Calculated properties

Within r2SCAN on HSE06 geometries, B at the Al position complexed with interstitial N in wurtzite aluminum nitride (charge +2, spin 1/2, about Cs symmetry, nucleus: N with 1 N at 1.40 Å and 3 Al at 1.90 to 2.09 Å, 1.4 Å from the atom with the most spin) is found to have a ¹⁴N NQCC of 5.34 MHz and a net unpaired spin inside the atomic Voronoi polyhedron of 0.138 electrons.